compound, symmetry, method, remark, formation energy [eV per atom]
Ba₄H₄At₃Cl, I4mm, PBEsol, -, -1.33
CaHe₂SnF₆, Fm-3m, PET-MAD-S 1.6 (machine-learned potential), -, -2.62
ordered BeSn₀.₅Ge₀.₅PAs, C2, PBEsol, -, -0.19
MgGa₂Te₄, R-3m, LDA, -, -0.41
NbWSe2Te2, P-6m2, optB88-vdW, -, -0.43
CuAgZnIn, F-43m, PBEsol, -, 0.05
Y3PBi2, P-3m1, MS-PBEl, -, -1.20
HfPdAgZn, F-43m, PBEsol, -, -0.34
InGaBAlP4, Pm, BLYP, -, -0.30
ordered Al₁.₅Ga₀.₅Se₃, Cm, HSE06, -, -0.93
RhNiSi2, P4mm, HSE06, doubtful: it includes the strain energy of another functional's geometry, -0.70
TiIrAl5, P4/mmm, SCAN, -, -0.65
MnRhTe, F-43m, PBEsol, -, -0.16
Si₂C₃, I-4m2, r²SCAN, -, 0.01
SrTaO₂, C2/m, HSE06, -, -1.74
V₅Co, P4/mmm, HSE06, -, 0.02